First-principles data

Crystal; Symmetry; Case; lab value; Theory; Calculated Eg [eV]
tetragonal Ba2TaS2Se2; I4/mmm; -; -; OFR2; 0.00
Co3Si; Pmmn; (100) surface, 7.9 Å film; bulk Co3Si (phase not stated): band gap = 0 eV (metallic, no gap); HSEsol; 0.00
monoclinic ordered Tl2Zn0.5Hg0.5SnS4; P2; -; -; GLLB-SC; 3.02
triclinic ordered Zn1.5Cd0.5As2O7; P1; -; -; r2SCAN0; 4.99
(11-20) rhombohedral Ba2AuP surface; R-3m; thickness t = 13.9 Å; -; r2SCAN; 0.67
cubic potassium hexafluoronickelate(IV); Fm-3m; (110)-oriented surface, thickness t = 5.7 Å; -; PBEsol+U; 2.38
Ba2Sr6Ca; C2/m; (100) surface, 18.7 Å film; -; HSEsol; 0.00
(100) tetragonal CaAl2Se4 surface; I422; thickness t = 14.9 Å; -; HISS; 4.13
monoclinic Rb4NiO4; C2/m; -; -; PBEsol; 0.00
(100) tetragonal BaAgCuSb2 surface; P4/nmm; thickness t = 4.7 Å; -; HSE06; 0.00
monoclinic ScSbSe3; P2_1/m; -; -; RS-DDH+SOC; 1.10
orthorhombic Al3PAs2; Imm2; -; -; LDA; 1.34
Ba2MgAu6Al; -; (11-20) surface slab, roughly 10 angstroms thick, using the ordered phase's crystallographic axes, outermost gold atoms replaced by platinum; -; HSE06; 0.00
(101) tetragonal Ti5CuAl4 surface; P4/mmm; thickness t = 5.5 Å; -; HSE06; 0.00
(110) monoclinic CaAgGa4 surface; C2/m; thickness t = 10.2 Å; -; LDA; 0.00
cubic FeCo3; Pm-3m; -; -; HSE06; 0.00
(11-20) rhombohedral Mg2LaZn2Sn2 surface; R-3m; thickness t = 7.0 Å; -; HSE06; 0.00
tetragonal CaPd2Au4; I4/mmm; -; -; HSE12s; 0.00
(11-20) rhombohedral ordered Ga0.6Al0.4P0.6Sb0.4 surface; R3m; thickness t = 6.1 Å; -; HSE06; 0.79
(11-20) hexagonal Mn4GaC2As surface; P-6m2; thickness t = 7.3 Å; -; LDA; 0.00
(100) tetragonal Zr4IrGa surface; I422; thickness t = 9.9 Å; -; r2SCAN+SOC; 0.00
orthorhombic SbAsTe3; Pnma; -; -; PBEsol+D3; 0.48
In3Se2S2; P-1; -; -; PBEsol; 0.00
(110) monoclinic MnAu8Cu2 surface; C2/m; thickness t = 7.7 Å; -; BEEF-vdW; 0.00